Calculated properties

When δ-BIBO is calculated with DFT-r2SCAN, the powder d_eff is 2.09 pm/V, the d_max for E(2ω) ∥ E(ω) is 2.72 pm/V and the Miller's ratio is 0.067 pm/V.

We ran DFT-r2SCAN on monoclinic Ag3P11 [Cm] and found that its powder d_eff is 28.0 pm/V, its d_max for E(2ω) ∥ E(ω) is 42.1 pm/V and its Miller's ratio is 0.032 pm/V.